Simulation summary

Crystal & Case & Functional & Remark & Result \\
\hline
Ni_4 adsorbed on O-for-N substituted TiN(111) (the next N layer fully replaced by O) & lowest form found, unreacted with the surface & RPBE & the same calculation in r2SCAN+rVV10 missed its lab check; an idealized termination & E$_{b}$/n relative to isolated adatoms (positive = attractive) 0.67 eV; E$_{detach}$ (one atom to an isolated adatom) 1.40 eV; formation energy per atom with respect to bulk metal 1.55 eV; E$_{b}$/n relative to isolated gas-phase atoms (positive = bound) 2.59 eV \\
Ta_3 cluster on α-Al$_{2}$O$_{3}$(0001) hydroxylated with 15.3 bridging OH per nm² & lowest form found, unreacted with the surface & rev-vdW-DF2 & the same calculation in r2SCAN+rVV10 missed its lab check; rests on an intact structure that is metastable against reacting with the surface & E$_{b}$/n relative to isolated adatoms (positive = attractive) 2.75 eV; E$_{detach}$ (one atom to an isolated adatom) 4.46 eV; formation energy per atom with respect to bulk metal 4.04 eV; E$_{b}$/n relative to isolated gas-phase atoms (positive = bound) 4.22 eV \\
supported Ir_3 cluster on W(110) with a half-monolayer (2×1) adlayer of O in 3-fold hollows & lowest form found, including any reaction with the surface & DFT-PBEsol & the same calculation in r2SCAN+rVV10 missed its lab check; may include a change of the surface itself; it reacts with the surface, and a lower structure may well be missing & E$_{b}$/n relative to isolated adatoms (positive = attractive) 0.75 eV; formation energy per atom with respect to bulk metal 0.68 eV; E$_{b}$/n relative to isolated gas-phase atoms (positive = bound) 7.70 eV \\
4-atom Sn cluster on the Cu(100) surface & lowest form found, unreacted with the surface & DFT-PBEsol & the same calculation in r2SCAN+rVV10 missed its lab check & E$_{b}$/n relative to isolated adatoms (positive = attractive) 0.17 eV; E$_{detach}$ (one atom to an isolated adatom) 0.30 eV; ΔE of fission into supported clusters of size 2 and 2 0.40 eV \\
W_6 on clean monoclinic HfO$_{2}$($\bar{1}$11) & lowest form found, unreacted with the surface & DFT-PBEsol & the same calculation in r2SCAN+rVV10 missed its lab check; rests on an intact structure that is metastable against reacting with the surface & E$_{b}$/n relative to isolated adatoms (positive = attractive) 3.52 eV; E$_{detach}$ (one atom to an isolated adatom) 4.29 eV; ΔE of fission into supported clusters of size 4 and 2 4.88 eV; ΔE of fission into supported clusters of size 3 and 3 5.56 eV \\
Au_6 on monolayer h-BN & lowest form found, unreacted with the surface & r2SCAN+rVV10 & this method missed its lab check & E$_{b}$/n relative to isolated adatoms (positive = attractive) 1.82 eV; E$_{detach}$ (one atom to an isolated adatom) 3.08 eV; formation energy per atom with respect to bulk metal 1.46 eV; E$_{b}$/n relative to isolated gas-phase atoms (positive = bound) 2.36 eV; ΔE of fission into supported clusters of size 4 and 2 2.23 eV; ΔE of fission into supported clusters of size 3 and 3 3.61 eV \\
a 2-atom Cu cluster on Ti(0001) & lowest form found, unreacted with the surface & RPBE & the same calculation in r2SCAN+rVV10 missed its lab check; the slab's magnetism may be an artefact & E$_{b}$/n relative to isolated adatoms (positive = attractive) 0.12 eV; E$_{detach}$ (one atom to an isolated adatom) 0.25 eV; formation energy per atom with respect to bulk metal -0.12 eV; E$_{b}$/n relative to isolated gas-phase atoms (positive = bound) 3.16 eV \\
a 4-atom Co cluster on Ag(111) & lowest form found, unreacted with the surface & RPBE & the same calculation in r2SCAN+rVV10 missed its lab check & E$_{b}$/n relative to isolated adatoms (positive = attractive) 0.81 eV; E$_{detach}$ (one atom to an isolated adatom) 1.33 eV; formation energy per atom with respect to bulk metal 1.67 eV; E$_{b}$/n relative to isolated gas-phase atoms (positive = bound) 2.68 eV; ΔE of fission into supported clusters of size 2 and 2 1.86 eV \\